Calculated properties

Task: estimate the HSE06 hybrid DFT result for the (11-20) surface plane of HCoOCl (P63mc, No. 186) (film thickness 8.2 Å).
Answer: net magnetic moment μ 0.75 Bohr magnetons per atom